crystal & symmetry & case & method & result \\
\hline
hexagonal CrMoB$_{4}$ & #191 & - & DFT (r2SCAN) & net moment 0.37 μB/atom \\
orthorhombic SnF$_{3}$Br & #59 & - & r²SCAN+D3(BJ) & density 4.374 g/cm³; mean distance to the nearest neighbour 2.039 Å; lattice constant a 4.137 Å; lattice constant b 6.335 Å; mean distance from the F site to its first shell of neighbours 1.956 Å \\
orthorhombic Mg$_{2}$Zn$_{5}$O$_{7}$ & #44 & Imm2 order with 48% unlike pairs & hybrid DFT (HSE06) & computed band gap 2.97 eV \\
hexagonal ScTl$_{3}$C$_{3}$ & #194 & - & DFT (PBEsol) & bulk modulus 93 GPa \\